Simulation summary

DFT-r2SCAN gives an O atom (bonded to 2 In and 2 Zn; 3.35 Å from the defect) at an O vacancy holding one H (charge -1; as H on metal; the missing O was bonded to 4 Zn; nearest metals Zn at 1.8 Å, Zn at 1.8 Å, Zn at 2.0 Å, Zn at 2.1 Å and Zn at 2.9 Å) in amorphous In-Zn oxide (In:Zn = 1:2) (remark: not checked against measurements; a learned potential made the glass; it may ionize in a larger cell; metals trap two of the electrons, and in HSE06 such forms are almost never as stable as charge +1; without the cell's charged background, about 0.2 eV higher per unit of positive charge; with the core hole its sign may differ) an initial-state O 1s binding-energy shift (relative to its element's mean in the defect-free film) of 0.11 eV and an initial-state O 1s binding-energy shift (relative to the same atom without the defect) of 0.03 eV.
RPBE on r2SCAN geometries predicts that substitutional bismuth on an niobium site in a-NbN (arithmetic mean over sites) (remark: not checked against measurements; a learned potential made the glass) has a substitution energy (against bulk Bi and bulk Nb) of 4.53 eV.
r2SCAN on r2SCAN+rVV10 geometries predicts that intact adsorbed EtSH on hydroxylated monoclinic HfO₂(1̄11) slab carrying 2.3 terminal OH groups, 2.3 bridging OH groups and 2.3 H₂O molecules per square nanometer of surface (θ = 0.76 nm⁻²) has a shift of the vacuum level by the adsorbate (relative to the adsorbate-free surface) of -0.35 eV.
optB86b-vdW on r2SCAN geometries predicts that vacancy-assisted Be migration in Al1 C1 Ti2 [P6₃/mmc] (replacing aluminum, with an aluminum-site vacancy as its partner) (remark: not checked against measurements; activation energies built on it missed their lab check) has a migration barrier (within the (001) plane) of 0.82 eV and a top of the highest hop in which the guest moves (above the lowest guest-vacancy pair) of 0.55 eV.
transition-state theory on r2SCAN+rVV10 predicts that the reaction GeCl4(g) + H* → GeCl3* + HCl(g) (exchange with a surface group; the two bonds swap partners) at a surface Ge atom on Ge(110)-H surface (1.36 nm² surface cell) (remark: not checked against measurements) has a log10 of the rate of crossing the barrier in s⁻¹ (from the gas at 1 Torr, per free site, 300 °C) of -13.5, a log10 of the rate of crossing the barrier in s⁻¹ (from the gas at 1 Torr, per free site, 400 °C) of -11.0, a log10 of the rate of crossing the barrier in s⁻¹ (from the gas at 1 Torr, per free site, 500 °C) of -9.1, a log10 of the rate constant of crossing the barrier in s⁻¹ (from the adsorbed state, 300 °C) of -4.7, a log10 of the rate constant of crossing the barrier in s⁻¹ (from the adsorbed state, 400 °C) of -1.9 and a log10 of the rate constant of crossing the barrier in s⁻¹ (from the adsorbed state, 500 °C) of 0.1.
LAK on r2SCAN geometries predicts that an In atom (bonded to 6 O; to 5 O without the defect; 3.44 Å from the defect) at an O vacancy holding two H (charge 0; as two H on metals; the missing O was bonded to 3 In; nearest metals In at 2.2 Å, In at 2.3 Å, In at 2.4 Å, In at 3.2 Å and In at 3.2 Å) in amorphous In₂O₃ (a-In₂O₃) (remark: such values missed their lab check, which had only other elements; a learned potential made the glass) has a quadrupole coupling C_Q of ¹¹⁵In of 250 MHz.
DFT-PBEsol predicts that the band of the bend of OH bonded to Si (mixed with the Si-O stretch of OH bonded to Si; motion of the slab's own bonds; one mode per cell) at the reacting site before the step O-H* + GaMe3 → O-GaMe2* + CH4 on (101)-oriented alpha-cristobalite SiO₂ with 4.9 Q3 Si-OH surface sites per nm² (cell area 1.6 nm²) (remark: not checked against measurements) has an infrared intensity (per cell, field normal to the surface) of 11 km/mol.
DD-PBE0 on HSE06 geometries gives a Sb-on-Y substitution (Sb_Y) in C-type Y₂O₃ (charge +1, spin 1/2, on the Y site with 6 O at a mean 2.28 Å, about C3 symmetry, nucleus: Y with 6 O at 2.23 to 2.40 Å, 3.52 Å from the atom with the most spin, mean of 3 alike) (remark: this charge is never the stable one) a net spin on the atom (in its Voronoi cell) of 0.005 electrons.
rev-vdW-DF2 predicts that Al(N(CH3)2)3 adsorbed on Al/Sc-terminated Al3Sc(111) precovered with 2.0 (MeCp) per nm² (surface cell area 2.03 nm²) (remark: the surface itself rearranges) has a shortest bond from adsorbate Al to surface Al of 2.67 Å, a shortest bond from adsorbate Al to surface Sc of 3.07 Å, a shortest bond from adsorbate N to surface Sc of 2.44 Å, a shortest bond from adsorbate N to surface Al of 2.09 Å, a longest Al-N bond length within the adsorbate of 1.95 Å and a longest C-N bond length within the adsorbate of 1.48 Å.
one-shot HSE06 on r2SCAN+rVV10 orbitals and geometries gives an unsupported 6-cation-layer (010) slab cleaved from ferroelectric o-ZrO₂ (Pca21) (polar axis [001], NH₃-covered surfaces (2 NH₃/27 Å² each)) (remark: this method missed its lab check; sensitive to the arrangement of H; the k-mesh can miss a band edge) an ionisation energy (from the bulk band edge, mean of both faces) of 5.29 eV.
RPBE//rev-vdW-DF2 gives the reaction Ir(hfac)(CO)2(g) + 1/2 SiH(CH3)3(g) → Ir(s) + 1/2 Si(CH3)3(OC(CF3)(CHC(CF3)(O)))(g) + 1/2 Hhfac(g) + 2 CO(g) (Hhfac: hexafluoroacetylacetone (enol), hfac: hexafluoroacetylacetonate) (remark: this method missed its lab check, putting depositions too far uphill) an electronic reaction energy of 1.08 eV, a reaction free energy with each gas at 1 bar (200 °C) of -0.11 eV, a reaction free energy with each gas at 1 bar (300 °C) of -0.34 eV and a reaction free energy with each gas at 1 bar (400 °C) of -0.57 eV.
DFT-HSE06 predicts that a Pd-on-Cd substitution (Pd_Cd) in zinc-blende CdTe [F4̄3m] (net magnetization 2 μB (q = 0), 1 μB (q = -1)) (remark: such values missed their lab check) has an emission width at 0 K (electron capture at charge 0) of 0.10 eV and an emission width at 0 K (hole capture at charge -1) of 0.10 eV.
PBE0-D3(BJ) on r2SCAN+rVV10 geometries predicts that one N2 molecule in SiOₓ glass (x = 1.5, simulated as Si₄₄O₆₆) (at one cell's bottleneck, in a ring of 7 Si and 7 O atoms, centred 2.27 Å from the nearest atom of the undisturbed glass, closest contact N to O 2.54 Å) (remark: not checked against measurements; the glass is a bond-switching model; the top is approximate, as no saddle converged) has a barrier to permeation (highest point of the easiest path through the glass, relative to the free gas) of 1.03 eV.
DFT-HSE06 gives V_O near the interface of orthorhombic Hf₀.₅Zr₀.₅O₂ with its (100) face on amorphous Al₂O₃ (0.8 Å into the orthorhombic Hf0.5Zr0.5O2 from interface 1, at a site bonded to 1 Al + 1 Hf + 1 Zr) (remark: one site in one model; this method missed its lab check) an isotropic Zr-91 hyperfine coupling of the atom with the most spin (charge state +1) of -92.9 MHz.
r2SCAN+rVV10 predicts that the ligand transfer F* + Zn(CH3)2 → CH3* + ZnF(CH3), which hands CH3 to a top Al atom (originally bonded to 2 O and 2 F) on amorphous Al₂O₃ surface with an F coverage of 7.2 nm⁻² (1.11 nm² surface cell) (remark: this method missed its lab check on barriers; one patch of a glass that a learned potential made; the surface is metastable, as it has a lower form) has an activation barrier (from the adsorbed state) of 0.45 eV, a transition-state energy (relative to the separated reactants) of -0.18 eV and a reverse barrier (from the adsorbed products) of 0.87 eV.
ωB97X-D3(BJ) gives gaseous MgCp(NHtBu)⁺ (doublet, cation of: (tert-butylamido)(cyclopentadienyl)magnesium) a Hirshfeld charge on the Mg atom of 0.62 e, a Hirshfeld charge on the cyclopentadienyl ligand of -0.07 e, a Hirshfeld charge on the tert-butylamido ligand of 0.45 e, a Hirshfeld spin population on the Mg atom of 0.03, a Hirshfeld spin population on the cyclopentadienyl ligand of 0.01 and a Hirshfeld spin population on the tert-butylamido ligand of 0.96.
DFT-r2SCAN gives an In atom (bonded to 5 O at 2.04 to 2.33 Å) in amorphous In-Zn-O with In:Zn = 1:1 (sample 7, generated by quenching, no defect introduced) (remark: such values missed their lab check, which had only other elements; a learned potential made the glass) a quadrupole coupling C_Q of ¹¹⁵In of 237 MHz and a field-gradient asymmetry η of 0.57.
DFT-r2SCAN gives Co_Al at the Σ5 (210)[001] STGB of CsCl-type RuAl (1 solute atom per 1.19 nm²) (remark: not checked against measurements; the host has moments that may be an artifact) a Rice-Wang change in the work of separation per solute atom (negative if embrittling) (solute at its most stable site on either fracture surface) of -0.04 eV, a change in the work of separation per area (solute at its most stable site on either fracture surface) of -0.01 J/m² and a free-surface segregation energy from a substitutional site in bulk RuAl (negative if bound) (solute at its most stable site on either fracture surface) of -0.12 eV.
r2SCAN+rVV10 predicts that the reaction Ga* + F* + SiBr4(g) → GaBr* + SiFBr3(g) at the added Ga atom (originally bonded to 6 F) on GaF3(01-12) with one added GaF3 unit (2.01 nm² cell) (remark: not checked against measurements) has a reaction energy of the ligand's uptake of -0.98 eV.
DFT-r2SCAN gives interstitial O₂ in amorphous Ga-Zn-O (Ga:Zn = 1:1) (charge -2, as a peroxide ion, with O bonded to Ga at 2.01 Å, Zn at 2.14 Å, and O bonded to Zn at 1.97 Å, Ga at 1.98 Å) (remark: a learned potential made the glass) a O-O bond length of 1.476 Å, a highest harmonic wavenumber of the defect's atoms, with the host held of 898 cm-1 and a mean Bader charge of that O of -0.71 e.
DD-RSH-CAM gives Bi substituting for Al in AlGaSb2 [P-4m2, No. 115] (atomically ordered alloy) a distance from the Bi atom to its nearest neighbour, Sb (charge +1) of 2.93 Å and a displacement of the Bi atom from the lattice site (charge +1) of 0.02 Å.
collision-limit rate theory on ωB97M-V//ωB97X-D3(BJ) predicts that the gas-phase reaction ScCl₃ + HBr → ScBrCl₂ + HCl (remark: this method missed its lab check on rates; no saddle was found, and the real rate may be far lower) has a log10 of an upper bound on the reaction probability per collision (100 °C, high-pressure limit) of -0.1, a log10 of an upper bound on the reaction probability per collision (200 °C, high-pressure limit) of -0.1, a log10 of an upper bound on the reaction probability per collision (300 °C, high-pressure limit) of -0.1 and a log10 of an upper bound on the reaction probability per collision (400 °C, high-pressure limit) of -0.1.
rev-vdW-DF2 gives Mn substituted for one Ti atom 0.2 Å below the TiN(100) surface a height of Mn above the clean surface's top atoms of -0.04 Å, a displacement of Mn from the lattice site of 0.13 Å, a distance from Mn to the nearest N of 2.12 Å, a distance from Mn to the nearest Ti of 2.98 Å, a Bader charge of Mn of 1.24 e and a change in the slab's magnetic moment of 3.8 μB.
DFT (LDA) predicts that (Zn, Ti)-codoped w-AlN with Zn on 8.33% and Ti on 8.33% of cation sites ((0001) film with εxx = εyy = 0% in the film plane, one Al₄₀Zn₄Ti₄N₄₈ SQS supercell, all dipoles reversed together via the layered hexagonal structure) (remark: the same calculation in r2SCAN+rVV10 missed its lab check; real films switch at far lower fields) has an intrinsic coercive field from the path's steepest slope (forward) of 29.5 MV/cm and an intrinsic coercive field from the path's steepest slope (backward) of 29.0 MV/cm.
PW6B95-D3(BJ)//ωB97X-D3(BJ) gives the homogeneous gas reaction in which SiF₄ and SiCl(CH₃)₃ swap ligands to yield SiClF₃ and SiF(CH₃)₃ (remark: not checked against measurements) an activation enthalpy at 298 K (from separated reactants, singlet path) of 145.7 kJ/mol.
r2SCAN-D4/SMD//B3LYP-D4 predicts that the aqueous cleavage of the Zr-O bond of Zr(OH)3-OZr(OH)3 (a cluster model of ZrO2) by H3PO4 (no further explicit waters, etchant at 1 mol/L, a path on which the metal first binds the new group) (remark: this method missed its lab check; the change with temperature is unreliable; the metal has fewer neighbors than in many solids, so may react far more easily than its film; the metal may hold too few waters; ωB97M-V's barriers on metals are below measured ones; forms with a further bridge, which can be much lower, were left out) has a log10 of the Eyring rate per bond in s⁻¹ (80 °C, 1 mol/L of etchant) of 4.6 and a log10 of the Eyring rate per bond in s⁻¹ (160 °C, 1 mol/L of etchant) of 6.1.
RPBE-D3//r2SCAN+rVV10 gives ClF₃ on unpassivated GaN(101̄0) (coverage 1.01 per nm², reacted: split into Cl (on N) and 3 × F (on Ga), 3 Cl-F bonds opened) (remark: not checked against measurements) a reactive adsorption energy from the gas (negative if exothermic) of -7.41 eV.
HSE06 on r2SCAN geometries predicts that an O atom (bonded to 2 In and 1 Ga at 1.87 to 2.15 Å) in amorphous 2:1:3 indium-gallium-zinc oxide (sample 5, generated by quenching, no defect introduced) (remark: such values missed their lab check; a learned potential made the glass) has a quadrupole coupling C_Q of ¹⁷O of 4.70 MHz.
DD-PBE0 on HSE06 geometries gives a Co-on-Ti substitution (Co_Ti) in antiferrodistortive SrTiO₃ (Q = +1, S = 1, ~C1) (remark: a lower, rearranged state exists; some of the distortion may be the host's own) a net spin on all the Co atoms of 1.55 electrons, a net spin on all the O atoms of 0.45 electrons, a net spin on all the Sr atoms of 0.02 electrons and a net spin on all the Ti atoms of -0.01 electrons.
optB88-vdW//rev-vdW-DF2 predicts that SiH₂I₂(ads) → SiH₂I(ads) + I(ads) on Si-terminated C54-TiSi₂(111), I-precovered at 5.9 nm⁻² (surface cell area 1.36 nm²) (remark: the same calculation in rev-vdW-DF2 missed its lab check on clean surfaces' barriers; the layer has a lower arrangement that the search missed; the surface itself rearranges; the clean surface was searched harder than the layer; it binds differently on the clean surface) has an energy of the transition state less that on the clean surface, both relative to the gas of 1.00 eV.
optB88-vdW on rev-vdW-DF2 geometries predicts that an ordered monolayer of the thiol C10H5F17S (R-SH → RS* + ½ H2, R = 1H,1H,2H,2H-perfluorodecyl) on bare WC(0001), ending in W (molecules packed at 2.28 per nm², 1 to a cell) (remark: not checked against measurements; noisy by about 0.05 eV) has a work function of the uncoated surface of 5.07 eV.
harmonic transition-state theory on r2SCAN+rVV10//rev-vdW-DF2 gives the reaction Hf(CH3O)(CH3)* → Hf(CH3)* + CH3O* on Si-terminated HfSi(210) (axes b < c < a) (remark: the same calculation in rev-vdW-DF2 missed its lab check on barriers) a log10 of the forward rate constant in s⁻¹ (200 °C) of -5.6, a log10 of the forward rate constant in s⁻¹ (300 °C) of -2.4, a log10 of the forward rate constant in s⁻¹ (400 °C) of -0.1 and a log10 of the backward rate constant in s⁻¹ (300 °C, per site at unit coverages) of 7.4.